DFT results

We ran DFT (r2SCAN) on K2CdSiO4 [Pca21] and found that its density ρ is 3.73 g cm⁻³, its ΔE vs. competing phases is 1 meV/atom and its cohesive energy is 4.57 eV atom⁻¹.
When Mg2GaSbN4 [Pc] is calculated with DFT (r2SCAN), the density ρ is 4.77 g cm⁻³, the ΔE vs. competing phases is -15 meV/atom and the cohesive energy is 4.07 eV atom⁻¹.
We ran DFT (r2SCAN) on Ti4ZnBi2 [I4/mcm] and found that its density ρ is 7.92 g cm⁻³, its ΔE vs. competing phases is -10 meV/atom, its cohesive energy is 3.81 eV atom⁻¹ and its DOS at the Fermi level is 0.62 per eV per atom.
We ran DFT (r2SCAN) on Pb2OSe [P21/m] and found that its density ρ is 8.05 g cm⁻³, its ΔE vs. competing phases is 59 meV/atom and its cohesive energy is 3.65 eV atom⁻¹.
We ran r2SCAN+rVV10 on ScInS3 [Cmc21] and found that its density ρ is 3.65 g cm⁻³, its ΔE vs. competing phases is 52 meV/atom and its cohesive energy is 4.64 eV atom⁻¹.
When rock-salt lanthanum monoxide is calculated with r2SCAN+rVV10, the density ρ is 7.62 g cm⁻³, the ΔE vs. competing phases is -15 meV/atom, the cohesive energy is 6.67 eV atom⁻¹ and the DOS at the Fermi level is 0.51 per eV per atom.
When ordered ZnSn0.5Si0.5N2 [Pmn21] is calculated with DFT (r2SCAN), the density ρ is 5.90 g cm⁻³, the ΔE vs. competing phases is 21 meV/atom and the cohesive energy is 4.26 eV atom⁻¹.
When La2Y2O [P4/mmm] is calculated with DFT (r2SCAN), the density ρ is 5.81 g cm⁻³, the ΔE vs. competing phases is 61 meV/atom, the cohesive energy is 5.02 eV atom⁻¹ and the DOS at the Fermi level is 0.74 per eV per atom.
When KErTe2 [R-3m] is calculated with r2SCAN+rVV10, the density ρ is 5.60 g cm⁻³ and the ΔE vs. competing phases is -156 meV/atom.
We ran DFT (r2SCAN) on anti-Ruddlesden–Popper Ca4As2O [I4/mmm] (no spin) and found that its density ρ is 3.42 g cm⁻³ and its cohesive energy is 4.37 eV atom⁻¹.
When AlIrSe4 [P2/m] (spin polarisation off) is calculated with r2SCAN+rVV10, the density ρ is 7.10 g cm⁻³, the cohesive energy is 4.17 eV atom⁻¹ and the DOS at the Fermi level is 0.224 per eV per atom.
When Sc4NiPt2 [R-3m] is calculated with DFT (r2SCAN), the density ρ is 7.87 g cm⁻³, the ΔE vs. competing phases is 9 meV/atom, the cohesive energy is 5.53 eV atom⁻¹ and the DOS at the Fermi level is 0.55 per eV per atom.
When Ba10Bi4O3 [I4/mmm] is calculated with DFT (r2SCAN), the density ρ is 6.38 g cm⁻³, the cohesive energy is 3.92 eV atom⁻¹ and the DOS at the Fermi level is 0.45 per eV per atom.
When MgTi4O8 [F-43m] is calculated with DFT (PBEsol), the density ρ is 3.87 g cm⁻³, the ΔE vs. competing phases is 52 meV/atom and the DOS at the Fermi level is 0.48 per eV per atom.
We ran r2SCAN+rVV10 on ZrMnAl [Amm2] and found that its density ρ is 5.60 g cm⁻³, its ΔE vs. competing phases is 30 meV/atom, its cohesive energy is 4.81 eV atom⁻¹ and its DOS at the Fermi level is 0.56 per eV per atom.
When AlGeSe3 [P-31m] is calculated with optB86b-vdW, the density ρ is 4.73 g cm⁻³ and the ΔE vs. competing phases is 8 meV/atom.